Simulation summary

When GaSi2Y2 in P4/mbm is calculated with DFT (LDA), the density of states within about 0.4 eV of the Fermi energy is 0.375 states/eV per atom.

When a Ge substitutional on Sb (Ge_Sb) in alpha-Cl9Cs3Sb2 in P-3m1 (site fraction 1/4) is calculated with DFT (r2SCAN) (remark: doubtful: the moment doesn't fit the electron count, so bands are partly filled on this k-mesh), the total magnetization of the cell is 0.778 μ_B and the largest single-site spin moment (m_max) is 0.205 μ_B.

When a Mo substitutional on Nb (Mo_Nb) in CN2NbTa2 in P3m1 (site fraction 1/4) is calculated with MS0, the density of states within about 0.4 eV of the Fermi energy is 0.361 states/eV per atom.

When Sb substituting for Pt in PtTe2 in P-3m1 (1 in 9) is calculated with SG4 (remark: doubtful: it relaxed to a cell whose proportions differ from the given one's by over 8%), the density of states within about 0.4 eV of the Fermi energy is 0.404 states/eV per atom.

We ran DFT (r2SCAN) on Ag3AuGa4Mg4Zr2 in Pm and found that its ΔHf is -0.31 eV per atom.

When the (110) surface of Ta2CN in Cmc21 (12.4 Å film) is calculated with DFT-PBEsol, the E_surf is 3.08 J/m².

When CsRhSeS in R3m is calculated with hybrid DFT (HSE06), the density is 6.074 g cm⁻³, the mean nearest-neighbour distance is 2.679 Å, the average distance from Se to its 3 nearest neighbors is 2.503 Å and the average distance from S to its 3 nearest neighbors is 2.452 Å.

When a neutral Y-site vacancy (V_Y) in Au3Ca2Y2 in R-3m (pure-element reservoirs, 28-atom supercell) is calculated with rVV10 (remark: doubtful: it includes the strain energy of another functional's geometry), the defect formation energy is 1.52 eV.